According to TASK, oxygen vacancy with 2 incorporated hydrogen atoms near the interface of amorphous Al2O3 on amorphous SiO2 (distance from interface 1 into the amorphous SiO2: 0.5 Å) (remark: one site in one model; shallow levels aren't counted; the passivant doesn't stay bonded at the defect; includes a wider rearrangement of the stack) has a stable charge state q at EF = EV (amorphous Al2O3) of 4 e and a q at EF = E_CBM of amorphous Al2O3 of -2 e.